Computed values

| formula | symmetry | case | method | remark | result |
|---|---|---|---|---|---|
| wurtzite AlN | - | S_N-Zn_Al associate, charge +1, spin 1/2, about Cs symmetry, nucleus: N with 4 Al at 1.89 to 1.90 Å, 2.91 Å from the atom with the most spin, mean of 2 alike | DD-PBE0 on HSE06 geometries | - | isotropic hyperfine parameter A_iso of ¹⁴N 2.66 MHz; axial part b of the ¹⁴N hyperfine interaction (A∥ = a_iso + 2b) 2.97 MHz; ¹⁴N quadrupole coupling constant e²qQ/h 0.34 MHz; net unpaired spin inside the atomic Voronoi polyhedron 0.053 electrons |
| CH3OH* → CH3O* + H* on Cp-precovered Rh(211) (1.7 Cp/nm²) | - | simulation cell of 1.78 nm² in the surface plane | rev-vdW-DF2 | this method missed its lab check on clean surfaces' barriers; the search may have missed a lower arrangement of the layer | intrinsic activation energy of the surface step, from the adsorbed reactant 0.56 eV; E_a,rev (from separately adsorbed products) 1.17 eV |
| cubic NZr | No. 225 | under [210] uniaxial tensile stress | r2SCAN | - | true stress σ at a tensile strain of 15% 32.1 GPa; true stress σ at a tensile strain of 17.5% 31.8 GPa; true stress σ at a tensile strain of 20% 30.7 GPa |
| O interstitial near the interface of a-Al2O3 and the (-201) face of β-phase Ga2O3 | - | 0.7 Å into the β-Ga2O3 from interface 1, bonded to 3 Ga at charge +1, bonded to 3 Ga at charge -2 | r2SCAN | one site in one model; the defect moves or rebonds away from this site; not converged with the cell's size; its depth differs with its charge; the same calculation in HSE06 missed its lab check | effective U for charge state -1 -0.69 eV |
| Ge | No. 227 | ordered Ga-for-Ge substitution (1 per 16 Ge sites), cell formula Ge15Ga, SG F-43m, charge 0, shear plane (111), shear direction [11-2], other σ_ij = 0 | RPBE | - | shear stress (true) at 21% applied shear strain 4.60 GPa; shear stress (true) at 24.5% applied shear strain 4.88 GPa; shear stress (true) at 26.2% applied shear strain 4.91 GPa; shear stress (true) at 28% applied shear strain 4.88 GPa; shear stress (true) at 31.5% applied shear strain 4.71 GPa |
| amorphous In-Zn-O with In:Zn = 1:2 | - | In atom (bonded to 6 O at 2.07 to 2.33 Å), pristine, quenched model 3 | r2SCAN with semicore states | such values missed their lab check, which had only other elements; a learned potential made the glass | QCC C_Q for In-115 222 MHz |
| reconstructed amorphous SiO2 with free OH, plus 5.5 HF per nm² | - | recoil ejection of OSiF2(OH) from the surface, T = 0 K, supercell area 1.45 nm², outward normal recoil of the whole OSiF2(OH) species, with its O atom 2.54 Å deeper than the topmost atom and 1 O–Si bond to the surface | PBEsol on r2SCAN geometries | not checked against measurements; a learned potential made the glass | frozen-geometry removal energy E_rem of neutral OSiF2(OH) 7.78 eV |
| SiH3CH3 on Si-terminated C54 TiSi2(111) with 15.4 preadsorbed F atoms per nm² | - | simulation cell of 1.36 nm² in the surface plane | optB88-vdW//rev-vdW-DF2 | the same calculation in rev-vdW-DF2 missed its lab check on clean surfaces; the surface itself rearranges; the layer rearranges into a lower form than its reference; the layer has a lower arrangement that the search missed; may include a further rebuilding of the surface | ΔE_ads (negative for stable adsorption) -0.38 eV |
| cubic OsSi | No. 221 | substrate-free layer, 0.62 nm thick, parallel to the (110) plane, 3 atomic layers thick, [001] transport direction, T = 300 K | RPBE on rescaled r2SCAN geometries | not checked against measurements | width-normalized ballistic conductance 7.95 G₀/nm; specific ballistic conductance G_b/A 0.978 ×10¹⁵ S/m²; ballistic G/A as a fraction of the bulk value 2.15; conductivity relative to bulk at the same constant relaxation time 1.00 |
| MoO2I2* → MoOI2* + O* on Mo(321) precovered with 12.6 NH/nm² | - | simulation cell of 1.11 nm² in the surface plane | RPBE//rev-vdW-DF2 | the barrier may be too high, as the path starts above the reactants' lowest state; the layer rearranges into a higher form than its reference, and a lower one may exist | TS energy vs. gas-phase reactant -0.96 eV; E_TS(covered) − E_TS(clean), both relative to the gas phase 3.76 eV |
| gaseous Hf(CH2Ph)Cl3 | - | name: (benzyl)trichlorohafnium | binary-encounter-Bethe (BEB) theory on G0W0 levels//ωB97X-D3(BJ) | not checked against measurements | σ_max (total electron-impact ionization) 31.0 Å²; electron ionization (EI) cross-section peak energy 70 eV |
| Si monovacancy near the interface between HfO2 and Si(001) | - | 1.6 Å into the Si from interface 2, the lower (001) face of Si against HfO2, at a site bonded to 4 Si | HSE06 | one site in one model; the defect moves or rebonds away from this site | total spin magnetic moment (q = +1) 1 μB; minimum Si–Si distance across the vacancy (q = +1) 2.43 Å; max. Hirshfeld spin per atom (Si, q = +1) 0.49 μB |
| hexagonal B2Ti | No. 191 | Ta_i defect | RPBE on r2SCAN geometries | not checked against measurements; may not be converged with the cell's size; it pushes an atom of Ti off its site | E_sol(Ta) vs. bulk Ta 11.31 eV |
| monoclinic GaInO4Zn | No. 10 | Al_Zn-V_Ga associate, cation-ordered structure, total magnetic moment 1 μB for q = +1 and 0 μB for q = 0 | r2SCAN | one charge is never the lowest (negative U); the spin is unsure; from an extrapolated curve; such values missed their lab check | E(q = +1, R_eq of q = 0) − E(q = +1, R_eq of q = +1) 0.89 eV; electron–phonon coupling strength (Huang–Rhys factor) in charge state +1, from the geometry of charge state 0 38 |
| tetragonal NW2 | No. 141 | free-standing wire, 0.46 nm across and running along [100],, 6 atoms per unit cell, composition W4N2 | r2SCAN | magnetic here, unlike the bulk, perhaps spuriously; another spin state competes | largest local magnetic moment on any atom 0.05 μB; lowest site magnetic moment (largest moment taken as positive) 0.00 μB; summed site magnetic moments Σm_i per 6-atom cell 0.12 μB |
| gaseous SnEtCl3 | - | name: trichloro(ethyl)tin | G0W0@ωB97X-D3(BJ)//ωB97X-D3(BJ) | not checked against measurements | electron binding energy of occupied level 2, numbered downward from the highest with degenerate levels taken together 11.8 eV; electron binding energy of occupied level 3, numbered downward from the highest with degenerate levels taken together 12.2 eV; electron binding energy of occupied level 4, numbered downward from the highest with degenerate levels taken together 12.9 eV; electron binding energy of occupied level 5, numbered downward from the highest with degenerate levels taken together 13.5 eV; electron binding energy of occupied level 6, numbered downward from the highest with degenerate levels taken together 13.5 eV; electron binding energy of occupied level 7, numbered downward from the highest with degenerate levels taken together 13.8 eV |
| adsorbate-free rutile-type SnO2(110) | - | ordered monolayer of the alcohol C18H38O (R-OH → RO* + H*, R = octadecyl, H* on a surface anion), grafting density 3.11 molecules/nm², 2 per simulation cell | r2SCAN+rVV10 on rev-vdW-DF2 geometries | not checked against measurements; sensitive to the slab's thickness | ΔE_rxn per molecule (vs uncoated surface + gas, negative if favourable) -3.39 eV |
| bare GaAs(110) | - | etch step CH3F(g) → CH3 (on 1 As) + F (on 1 Ga) (CH3F breaking its C-F bond), 1.35 nm² cell | transition-state theory on rev-vdW-DF2//r2SCAN+rVV10 | not checked against measurements | log10 of the elementary-step rate per free surface site in s⁻¹ from the gas at p = 1 Torr and T = 25 °C -3.8; log10 of the elementary-step rate per free surface site in s⁻¹ from the gas at p = 1 Torr and T = 250 °C -1.4; log10 of the elementary-step rate per free surface site in s⁻¹ from the gas at p = 1 Torr and T = 600 °C 0.2; log10(k/s⁻¹) for barrier crossing from the adsorbed state at 25 °C 0.7; log10(k/s⁻¹) for barrier crossing from the adsorbed state at 250 °C 5.1; log10(k/s⁻¹) for barrier crossing from the adsorbed state at 600 °C 7.4 |
| C | Fd-3m | Al on C's site next to interstitial C, charge 0, spin 1/2, about C1 symmetry, nucleus: C with 4 C at 1.52 to 1.56 Å, 2.26 Å from the atom with the most spin | HSE06 | - | ¹³C hyperfine A-tensor eigenvalue closest to zero 35.8 MHz; intermediate-magnitude principal value of the ¹³C hyperfine tensor 36.6 MHz; principal ¹³C hyperfine coupling constant of largest magnitude 48.0 MHz; part of the ¹³C hyperfine constant a_iso due to core-electron spin polarization -2.96 MHz |
| oxidative attack of peracetic acid on the Ge–Si bond of GeH2F–SiH3 (a cluster mimicking SiGe) in aqueous medium | - | extra explicit H2O: 3, etchant: 1 mol/L, reaction type: multistep oxidation | PBE0-D3(BJ)/SMD//B3LYP-D4 | this method missed its lab check; ωB97M-V's barriers for Ge and SiGe are far above those from measured etch rates | Gibbs free energy barrier at 25 °C (largest rise from the reactants or any preceding minimum) 83.9 kJ/mol; log10 of the Eyring rate constant per bond (s⁻¹) at 25 °C and 1 M etchant -1.9 |
| Os2Al3 | I4/mmm | free-standing 0.71 nm thick (001) film, 5 atomic layers, both faces Al-terminated and cut 1.26 Å above the next Os layer | PBEsol + non-self-consistent spin-orbit coupling on rescaled r2SCAN geometries | - | electronic density of states at the Fermi energy, N(E_F) 0.271 states/(eV atom) |
| cluster of 4 Mg atoms on Ag(111) | - | no reaction with the surface | r2SCAN+rVV10 | this method missed its lab check | ΔE(upright or heaped − flat-lying) 0.81 eV |
| W-doped α-Ga2O3 (R-3c) with 6.25% of the Ga sites substituted (2.6×10²¹ cm⁻³) | - | non-SOC calculation, ordered array of neutral impurities, host at its undoped r2SCAN lattice constants | HSE06 on r2SCAN geometries | not checked against measurements | CB velocity ratio (doped/undoped, corrected for zone folding, at the E_F expected for 1 e⁻ per dopant) 0.98; spectral weight of the unfolded conduction band at the hypothetical E_F for n = N_dopant 93 %; W character of the CB (at E_F for 1 e⁻ per dopant) 2.8 %; host CB weight on the substitution site before doping (at E_F for one electron per dopant) 3.2 % |
| (100) surface of Si0.5Ge0.5 in the 2×1 reconstruction with one H at each end of every dimer | - | etch step (*Ge)2(*GeH)Si(OH) + H2O(g) → (*Ge)2Si(OH)2 + *GeH2 (H2O breaking the Si-Ge dimer bond), at the Si atom initially bonded to one O (1.66 Å) and three Ge (2.39, 2.39, 2.46 Å), 2.46 Å bond cleaved, 1.22 nm² surface cell | HSE06-D3(BJ)//r2SCAN+rVV10 with a ωB97M-V cluster correction | r2SCAN+rVV10 missed its lab check on barriers; one random arrangement of the alloy | activation energy from the adsorbed state 1.26 eV |